DFT results

Calculations on rhombohedral Ga5AlP2As4 (R3) (uniaxial strain ε = +2.4% along [1-100]) with HSE yield a lowest optical phonon at the zone centre (negative if imaginary) of 68.26 cm⁻¹. With r²SCAN, we obtain for scheelite-type CaMoO4 (I41/a) (-2% biaxial strain parallel to (001)) a lowest optical phonon at the zone centre (negative if imaginary) of 104.1 cm⁻¹, a mean electronic relative permittivity of 3.802, a long-wavelength refractive index (mean over directions) of 1.950 and a birefringence (extraordinary less ordinary index) of 0.012. When unstrained CaMoO4 (powellite, I41/a) is measured, the refractive index is 1.97 (at 589 nm, single listed index) and the size of the birefringence is 0.011 (at 589 nm). With DFT-LDA, we obtain for tetragonal intermetallic Mg2YAu2 (I4/mmm) a lowest optical phonon at the zone centre (negative if imaginary) of 72.76 cm⁻¹. Calculations on tetragonal scandium zirconium oxide ScZrO (P4/nmm) with SevenNet-0 (machine-learned potential) yield a lowest optical phonon at the zone centre (negative if imaginary) of 97.05 cm⁻¹. Calculations on tetragonal calcium silver zinc silicide CaAgZnSi2 (I-4m2) with MACE-MPA-0 (machine-learned potential) yield a lowest optical phonon at the zone centre (negative if imaginary) of 69.41 cm⁻¹. With r²SCAN, we obtain for SnSi3 (Pmmn) (-1.5% biaxial strain in the (010) plane) a lowest optical phonon at the zone centre (negative if imaginary) of 74.36 cm⁻¹. Calculations on trigonal HfZr4S3Se7 (P3m1) (uniaxial strain ε = +2% along [11-20]) with r2SCAN+D3(BJ) yield a lowest optical phonon at the zone centre (negative if imaginary) of 13.11 cm⁻¹. With GGA-PBEsol, we obtain for hexagonal zinc telluride ZnTe (P63mc) a lowest optical phonon at the zone centre (negative if imaginary) of 25.95 cm⁻¹. Calculations on L21 TiCo2Al (uniaxial strain ε = +1% along [110]) with r²SCAN yield a lowest optical phonon at the zone centre (negative if imaginary) of 230.8 cm⁻¹. With HSE, we obtain for trigonal hafnium niobium tin carbide HfNbSnC (P-3m1) a lowest optical phonon at the zone centre (negative if imaginary) of 66.02 cm⁻¹. With HSE, we obtain for tetragonal Ba3HgN2O (P4/mmm) a lowest optical phonon at the zone centre (negative if imaginary) of 37.98 cm⁻¹. With GGA-PBEsol, we obtain for tetragonal manganese germanide Mn3Ge (I4/mmm) (-1% biaxial strain parallel to (100)) (remark: not the ground state) a lowest optical phonon at the zone centre (negative if imaginary) of 221.0 cm⁻¹. Calculations on NaCdAsO4 (I-4) with GGA-PBEsol yield a lowest optical phonon at the zone centre (negative if imaginary) of 96.43 cm⁻¹, a mean electronic relative permittivity of 2.958, a long-wavelength refractive index (mean over directions) of 1.720 and a birefringence (extraordinary less ordinary index) of 0.081. With r2SCAN+D3(BJ), we obtain for trigonal SrPtTeO6 (P312) (-4.5% biaxial strain parallel to (0001)) a lowest optical phonon at the zone centre (negative if imaginary) of 127.7 cm⁻¹, a mean electronic relative permittivity of 3.899, a long-wavelength refractive index (mean over directions) of 1.974 and a birefringence (extraordinary less ordinary index) of -0.300. With PET-OMAD-S (machine-learned potential), we obtain for tetragonal ordered Mg0.5Cd0.5S (P4/mmm) (constrained to the MgCdSe2 lattice) a lowest optical phonon at the zone centre (negative if imaginary) of 61.26 cm⁻¹. With MACE-MPA-0 (machine-learned potential), we obtain for hexagonal intermetallic VPdGa (P-62m) a lowest optical phonon at the zone centre (negative if imaginary) of 51.23 cm⁻¹.